DFT results

We ran r2SCAN on neutral interstitial germanium in La3Pt4Ge4 in Immm (33-atom supercell) and found that its electronic density of states near the Fermi level (within about 0.4 eV) is 0.536 states/eV per atom.
When gold incorporated on the platinum sublattice (next to 3 Pt and 9 Rh) in Rh7Pt5 in C2/m (20% Au-doped) is calculated with PBEsol, the electronic density of states near the Fermi level (within about 0.4 eV) is 1.562 states/eV per atom.
When sulfur incorporated on the boron sublattice (site 2 of 3) in HfFeB4 in Cmmm (1 out of 16) is calculated with LDA, the electronic density of states near the Fermi level (within about 0.4 eV) is 0.385 states/eV per atom.
We ran PBEsol on scandium incorporated on the yttrium sublattice in YPtCuGa2 in P4/nmm (1 out of 6) (remark: doubtful: it relaxed to a cell whose proportions differ from the given one's by over 8%) and found that its electronic density of states near the Fermi level (within about 0.4 eV) is 0.526 states/eV per atom.
We ran r2SCAN on α-SnO and found that its electronic density of states near the Fermi level (within about 0.4 eV) is 0.036 states/eV per atom.
We ran r2SCAN on vanadium incorporated on the titanium sublattice in TiAlN in I-4m2 (1 out of 10) and found that its electronic density of states near the Fermi level (within about 0.4 eV) is 0.475 states/eV per atom.
When neutral interstitial boron in ScV2B6 in P6/mmm (27-atom supercell) is calculated with PBEsol, the electronic density of states near the Fermi level (within about 0.4 eV) is 0.324 states/eV per atom.
We ran r2SCAN on zinc incorporated on the zirconium sublattice in Co2ZrSi2 in I4/mmm (1 out of 5) and found that its electronic density of states near the Fermi level (within about 0.4 eV) is 0.468 states/eV per atom.
We ran HSE06 on W3Cr2N5 in P-6m2 and found that its electronic density of states near the Fermi level (within about 0.4 eV) is 0.566 states/eV per atom.
When lead incorporated on the bismuth sublattice (site 1 of 2) in Ca8Bi5S in I-4 (1 out of 10) is calculated with vdW-DF3-opt2, the electronic density of states near the Fermi level (within about 0.4 eV) is 0.372 states/eV per atom.
When a two-dimensional (2D) nanosheet of MnCoNiSe3 is calculated with PBEsol (remark: doubtful), the electronic density of states near the Fermi level (within about 0.4 eV) is 0.674 states/eV per atom, the spin polarization around the Fermi energy is 14.19 % and the maximum local spin moment is 2.373 μB.
We ran vdW-DF-cx on gallium incorporated on the cadmium sublattice in Cs2Cd2AsBi in P4mm (1 out of 8) and found that its electronic density of states near the Fermi level (within about 0.4 eV) is 0.125 states/eV per atom.